1. Ca3Mg2Cu2Sb4 in P-3m1, (10-10) surface, ending in half a plane of Ca over MgCuSb2, from the bulk band edges: r²SCAN+rVV10 electron affinity 2.10 eV
2. Ag2HgGeTe4 in I-4, (112) surface, ending in 3 Te over Ag2HgGe, from the bulk band edges: HSE06 hybrid DFT electron affinity 4.96 eV
3. Ag2PdSnF8 in P-1, (100) face, Ag-terminated, with F beneath, from the bulk band edges: HSE06 hybrid DFT electron affinity 4.75 eV
4. BiV3O9 in C2221, (010) surface, ending in 2 O over 2 V, from the bulk band edges: HSE06 hybrid DFT electron affinity 5.79 eV